Simulation summary

crystal, space group, system, functional, remark, result
monoclinic Ti4CN3, #12, "uniaxially strained by +1.6% along [100], zero transverse strain", PET-MAD-S 1.6 (machine-learned potential), -, "strain energy Es 3.376 meV per atom; σ (uniaxial, tension positive) 6.928 GPa"
monoclinic CdMnS2, #8, "uniaxially strained by -2.4% along [010], zero transverse strain", PET-OMat-S (machine-learned potential), -, "strain energy Es 3.438 meV per atom; σ (uniaxial, tension positive) -1.936 GPa"
monoclinic CoNiCuAl3, #6, "(010) plane strained biaxially by -2.25%, remaining dimensions unchanged", DFT-PBEsol, doubtful, strain energy Es 14.13 meV per atom
MoSeTe, -, "sheet, +2.4% biaxial strain in its plane", DFT-PBE, -, strain energy Es 13.64 meV per atom; average in-plane stress (tensile positive) 2.529 N/m
hexagonal CoAg2Cu, #187, -0.5% isotropic strain within the (0001) plane, PET-OMat-S (machine-learned potential), -, strain energy Es 0.523 meV per atom; avg. in-plane stress (+ = tension) -1.159 GPa
tetragonal Sr2TiNbO6, #87, -1.5% isotropic strain within the (001) plane, MACE-MPA-0 (machine-learned potential), -, strain energy Es 5.354 meV per atom; avg. in-plane stress (+ = tension) -4.503 GPa
orthorhombic MgCdZn2O4, #25, -2% isotropic strain within the (100) plane, DFT (LDA), -, strain energy Es 6.440 meV per atom; avg. in-plane stress (+ = tension) -3.933 GPa
w-BN, #186, "(0001) plane strained biaxially by +3%, remaining dimensions unchanged", DFT-PBEsol, -, strain energy Es 33.24 meV per atom; avg. in-plane stress (+ = tension) 28.35 GPa
hexagonal TiMoCo4, #187, [0001]–[1-100] shear strain: +3.6%, EAM (force field), -, strain energy Es 2.409 meV per atom; shear stress τ 1.632 GPa
corundum-type In2S3, -, +1.5% isotropic strain within the (11-20) plane, PET-OMat-S (machine-learned potential), -, strain energy Es 3.020 meV per atom; avg. in-plane stress (+ = tension) 1.396 GPa
trigonal Al3AsSb2, #156, +1.5% isotropic strain within the (11-20) plane, DFT-PBEsol, doubtful: it includes the strain energy of another functional's geometry, strain energy Es 11.39 meV per atom
tetragonal MgZnO2, #115, +1.5% isotropic strain within the (001) plane, DFT-r2SCAN, -, strain energy Es 1.610 meV per atom; avg. in-plane stress (+ = tension) 1.415 GPa
tetragonal Hf4CP4, #139, -3.6% isotropic strain within the (001) plane, DFT-PBEsol, -, strain energy Es 35.32 meV per atom; avg. in-plane stress (+ = tension) -6.798 GPa
orthorhombic CsLaAl2Ge2, #25, +1.2% isotropic strain within the (001) plane, DFT-PBE, doubtful, strain energy Es 1.810 meV per atom
hexagonal SiO2, #180, "ε_[0001] = +1%, uniaxial", CHGNet 0.3.0 (machine-learned potential), -, "strain energy Es 0.352 meV per atom; σ (uniaxial, tension positive) 0.825 GPa"
rhombohedral SnPbSi6, #160, -1.5% isotropic strain within the (0001) plane, GFN1-xTB (tight binding), -, strain energy Es 4.349 meV per atom; avg. in-plane stress (+ = tension) -1.912 GPa
double perovskite Cs2InSbBr6, -, -1% isotropic strain within the (111) plane, DFT-r2SCAN, -, strain energy Es 0.473 meV per atom; avg. in-plane stress (+ = tension) -0.193 GPa
wurtzite HgTe, P63mc, +2.4% biaxial strain in the (11-20) plane, BLYP, -, strain energy Es 7.005 meV per atom; avg. in-plane stress (+ = tension) 1.151 GPa
Hf5CN4, I4/mmm, -4.5% uniaxial strain along [110], PET-OMat-S (machine-learned potential), -, "strain energy Es 44.30 meV per atom; σ (uniaxial, tension positive) -29.12 GPa"
rhombohedral InGaO3, #148, [1-100]–[11-20] shear strain: +3.38%, PET-OMAD-S (machine-learned potential), -, strain energy Es 3.271 meV per atom; shear stress τ 2.763 GPa
rhombohedral Sn4As3, #166, "uniaxially strained by +3.6% along [1-100], zero transverse strain", DFT-PBEsol, -, "strain energy Es 9.333 meV per atom; σ (uniaxial, tension positive) 3.185 GPa"
ZrTi3O8, P2/m, "-3% biaxial strain in the (010) plane, other dimensions held", DFT-r2SCAN, -, strain energy Es 32.84 meV per atom; avg. in-plane stress (+ = tension) -17.13 GPa
hexagonal VW4N5, #187, -1.5% isotropic strain within the (0001) plane, PET-OMAD-S (machine-learned potential), -, strain energy Es 7.978 meV per atom; avg. in-plane stress (+ = tension) -9.044 GPa
monoclinic BiSbSe3, #9, +2% isotropic strain within the (100) plane, PET-OMAD-S (machine-learned potential), doubtful: it relaxed to a cell whose proportions differ from the given one's by over 8%, strain energy Es 3.116 meV per atom; avg. in-plane stress (+ = tension) 0.803 GPa